First-principles data

Hg4SSeTe2 (space group R3m, #160)
functional: MACE-MPA-0 (machine-learned potential)
bulk modulus: 38 GPa

trigonal Sn<sub>2</sub>GeC (space group P3m1)
functional: SevenNet-l3i5 (machine-learned potential)
bulk modulus: 71 GPa

tetragonal AlCu (space group P4/mmm)
functional: PBEsol
bulk modulus: 132 GPa

trigonal InGaAlP<sub>3</sub> (space group P3m1)
functional: r2SCAN
bulk modulus: 82 GPa

monoclinic In<sub>2</sub>S<sub>2</sub>Se (space group Cc)
functional: PET-MAD-S 1.6 (machine-learned potential)
bulk modulus: 75 GPa

TiMo3Fe8 (space group P3m1)
functional: PET-OMat-S (machine-learned potential)
bulk modulus: 164 GPa

trigonal Mg<sub>3</sub>STe<sub>2</sub> (space group P3m1)
functional: PET-OMAD-S+D3(BJ) (machine-learned potential)
bulk modulus: 43 GPa

rhombohedral TaTiB<sub>2</sub> (space group R-3m)
functional: MACE-MPA-0 (machine-learned potential)
bulk modulus: 238 GPa

cubic Co<sub>3</sub>Fe (space group Pm-3m), on the lattice of Pt3Fe
functional: SevenNet-l3i5 (machine-learned potential)
bulk modulus: 88 GPa

orthorhombic ReNi<sub>2</sub>Zn (space group Pmmm)
functional: optB88-vdW
bulk modulus: 210 GPa

cubic Co (space group Fd-3m)
functional: PBE
bulk modulus: 188 GPa
observed: Co (P63/mmc): bulk modulus 190.1 GPa (single crystal, from single-crystal elastic constants)

hexagonal Ti<sub>3</sub>Co<sub>3</sub>GeSi<sub>2</sub> (space group P-6)
functional: PET-OMat-S (machine-learned potential)
bulk modulus: 173 GPa

HfTiVN3 (space group P3m1)
functional: PET-MAD-S 1.6 (machine-learned potential)
bulk modulus: 243 GPa

rhombohedral MgGa<sub>2</sub>N<sub>2</sub> (space group R-3m)
functional: MACE-MPA-0 (machine-learned potential)
bulk modulus: 85 GPa

cubic Ag (space group Fm-3m)
functional: PBE
bulk modulus: 91 GPa
observed: bulk modulus 103.6 GPa

rhombohedral AlBN<sub>2</sub> (space group R3m)
functional: SevenNet-l3i5 (machine-learned potential)
bulk modulus: 252 GPa